Computed values

quartz (silica) [P3221], -1% [11-20] uniaxial strain
functional: non-SCC DFTB (tight binding)
elastic strain energy: 0.241 meV atom⁻¹
uniaxial stress (+ tensile, − compressive): -0.634 GPa

Ti2InN [P63/mmc], -1.5% [0001] uniaxial strain
functional: PET-OMAD-S (machine-learned potential)
elastic strain energy: 1.781 meV atom⁻¹
uniaxial stress (+ tensile, − compressive): -2.700 GPa

K2AgAlCl6 [Fm-3m], -0.8% (001) biaxial strain
functional: GGA-PBE
elastic strain energy: 0.481 meV atom⁻¹
mean in-plane stress σ_∥ (positive = tensile): -0.381 GPa

CFTS (Cu2FeSnS4) [Fmm2], +0.5% [100] uniaxial strain
functional: MACE-MPA-0 (machine-learned potential)
elastic strain energy: 0.101 meV atom⁻¹
uniaxial stress (+ tensile, − compressive): 0.323 GPa

ZrTa2C3 [P21/m], -0.5% [001] uniaxial strain
functional: SevenNet-0 (machine-learned potential)
elastic strain energy: 0.234 meV atom⁻¹
uniaxial stress (+ tensile, − compressive): -1.268 GPa

MnFe2Co [C2/m], -3.6% [100] uniaxial strain
functional: SevenNet-0 (machine-learned potential)
remark: doubtful: it relaxed to a cell whose proportions differ from the given one's by over 8%
elastic strain energy: 11.95 meV atom⁻¹
uniaxial stress (+ tensile, − compressive): -9.509 GPa

GaSBr [Pmmn], -3.6% [010] uniaxial strain
functional: SevenNet-0+D3(BJ) (machine-learned potential)
elastic strain energy: 4.791 meV atom⁻¹
uniaxial stress (+ tensile, − compressive): -1.791 GPa

cesium thallium trichloride (CsTlCl3) [Fm-3m], -2% (001) biaxial strain
functional: SevenNet-l3i5 (machine-learned potential)
elastic strain energy: 3.838 meV atom⁻¹
mean in-plane stress σ_∥ (positive = tensile): -0.889 GPa

Ge2SSe [Pmn21], [100]–[001] shear strain: +1.2%
functional: LDA
elastic strain energy: 0.482 meV atom⁻¹
shear stress: 0.633 GPa

LaMnGa2 [P4/mmm], +2.4% (001) biaxial strain
functional: MACE-MPA-0 (machine-learned potential)
elastic strain energy: 6.256 meV atom⁻¹
mean in-plane stress σ_∥ (positive = tensile): 2.042 GPa

In4AlGaSb6 [P3m1], -2.4% biaxial strain parallel to (0001), zero out-of-plane strain
functional: GGA-PBE
remark: doubtful
elastic strain energy: 12.84 meV atom⁻¹

Fe2PtNi5 [Pmmm], -3.6% (100) biaxial strain
functional: PET-OMat-S (machine-learned potential)
elastic strain energy: 26.21 meV atom⁻¹
mean in-plane stress σ_∥ (positive = tensile): -10.12 GPa

FeCoB2 [P21/m], -1% biaxial strain in the (100) plane
functional: PET-OMat-S (machine-learned potential)
elastic strain energy: 2.550 meV atom⁻¹
mean in-plane stress σ_∥ (positive = tensile): -5.222 GPa

ceria (CeO2) [Fm-3m], +4.5% uniaxial strain along [111], other dimensions held
functional: PET-OMat-S (machine-learned potential)
elastic strain energy: 17.76 meV atom⁻¹
uniaxial stress (+ tensile, − compressive): 8.536 GPa

Ti3Ir3GeSi2 [P-6], -2% (0001) biaxial strain
functional: PET-OMAD-S (machine-learned potential)
elastic strain energy: 14.20 meV atom⁻¹
mean in-plane stress σ_∥ (positive = tensile): -8.030 GPa

RuPtO4 [Cmmm], +1.5% [010] uniaxial strain
functional: SevenNet-l3i5 (machine-learned potential)
elastic strain energy: 2.565 meV atom⁻¹
uniaxial stress (+ tensile, − compressive): 4.830 GPa

Zr2GeSiO8 [I-4], +2.4% [110] uniaxial strain
functional: rigid-ion Morse (force field)
elastic strain energy: 6.377 meV atom⁻¹
uniaxial stress (+ tensile, − compressive): 8.201 GPa

HZO (HfZrO4) [P-4m2], [110]–[001] shear strain: +1.12%
functional: GGA-PBE
elastic strain energy: -0.001 meV atom⁻¹
shear stress: 0.009 GPa

Mn2PtPd5 [P4/mmm], -1.6% (110) biaxial strain
functional: PET-OMat-S (machine-learned potential)
elastic strain energy: 6.241 meV atom⁻¹
mean in-plane stress σ_∥ (positive = tensile): -4.229 GPa

24R-silicon carbide, -0.5% (0001) biaxial strain
functional: Tersoff (force field)
elastic strain energy: 0.968 meV atom⁻¹
mean in-plane stress σ_∥ (positive = tensile): -3.022 GPa

calcium copper oxychloride (Ca2CuO2Cl2) [I4/mmm], +1% (001) biaxial strain
functional: PET-OMAD-S (machine-learned potential)
elastic strain energy: 1.876 meV atom⁻¹
mean in-plane stress σ_∥ (positive = tensile): 1.894 GPa

AgCrSeTe [R3m], +1.5% (0001) biaxial strain
functional: GGA-PBE
remark: doubtful: it includes the strain energy of another functional's geometry
elastic strain energy: -4.813 meV atom⁻¹

Cr2VTe4 [C2/m], -3% biaxial strain in the (001) plane
functional: MACE-MPA-0 (machine-learned potential)
elastic strain energy: 14.04 meV atom⁻¹
mean in-plane stress σ_∥ (positive = tensile): -3.221 GPa

MgZn2O3 [P3m1], +1.5% (0001) biaxial strain
functional: rigid-ion Morse (force field)
elastic strain energy: 2.416 meV atom⁻¹
mean in-plane stress σ_∥ (positive = tensile): 2.069 GPa